Calculated properties

Compound	Space group	Case	Functional	Remark	Result
HgZn3S4	P3m1	(11-20) surface, slab thickness = 5.8 Å	PBEsol	-	specific surface energy 0.41 J m-2
MnB4	Pnnm	(010) surface, slab thickness = 8.0 Å	LDA	-	D(E) averaged from about 0.2 eV below to about 0.2 eV above E_F 0.351 states/eV per atom; largest local spin magnetic moment μ_spin 0.000 μB
HfTiN2	P63/mmc	neutral N self-interstitial (N_i), 32-atom host supercell	r²SCAN	-	D(E) averaged from about 0.4 eV below to about 0.4 eV above E_F 0.159 states/eV per atom
Ca3IrAl3Si2	P-62m	-	rVV10	-	lowest Γ-point phonon frequency excluding acoustic modes (imaginary reported as negative) 107.6 1/cm
W2SnS4Se2	Cm	sheet, 1 layer	rev-vdW-DF2	-	formation energy -0.42 eV atom⁻¹
ScRu2Bi	-	(110)-oriented slab, ≈9 Å thick, Ru → Cu substitution at the outermost Ru sites	r²SCAN	-	D(E) averaged from about 0.2 eV below to about 0.2 eV above E_F 0.337 states/eV per atom
RuWO5	Pmma	(100) surface, slab thickness = 7.7 Å	rev-vdW-DF2	-	calculated bandgap 0.00 eV
TiTaC	R3m	neutral Ti-on-Ta antisite (Ti_Ta) (site 1 of 2), 24-atom host supercell	HSEsol	-	D(E) averaged from about 0.4 eV below to about 0.4 eV above E_F 0.438 states/eV per atom
MgMn2Pd5	I4/mmm	neutral vacant Mg site (Va_Mg), 32-atom supercell, referenced to the pure elements	PET-OMat-S (machine-learned potential)	-	energy of formation 2.94 eV
spinel Ni2GeO4	-	Br incorporated on the O sublattice (Br_O), 1 out of 16	r²SCAN	-	total spin magnetic moment of the cell 15 μB; largest local spin magnetic moment μ_spin 1.669 μB
Sb2SSeTe	-	Sn incorporated on the Sb sublattice (Sn_Sb) (site 4 of 6) in a sheet, 1 out of 18	LDA	doubtful: the cells may differ in a second way, such as a distortion that only some of them made, so their differences needn't come from the stated change	calculated width of the largest electronic gap close to E_F 0.321 eV
SrPdAuSi2	I-4m2	-	PBEsol	-	D(E) averaged from about 0.2 eV below to about 0.2 eV above E_F 0.448 states/eV per atom; Hill-averaged shear modulus G_H 47.19 GPa; aggregate Young's modulus Y (VRH) 123.0 GPa; single-crystal elastic constant C11 170.1 GPa; single-crystal elastic constant C12 52.07 GPa; single-crystal elastic constant C13 80.91 GPa
YRuRh2C	Cmmm	Ir substituting for Rh, 1 in 12	LDA	doubtful: it includes the strain energy of another functional's geometry	substitution energy E_sub 0.22 eV
PtTe	P63/mmc	-	SCAN	-	D(E) averaged from about 0.4 eV below to about 0.4 eV above E_F 0.532 states/eV per atom
V2Ru	P-3m1	(0001) surface, slab thickness = 13.3 Å	PBEsol+DMFT	-	maximum dynamically screened moment of a d shell in the paramagnetic state 0.523 μB; largest instantaneous d-electron local moment 2.032 μB; mass enhancement factor 1.309
CoNi2Se4	C2/m	(010) surface, 7.2 Å film	r²SCAN	-	D(E) averaged from about 0.2 eV below to about 0.2 eV above E_F 0.510 states/eV per atom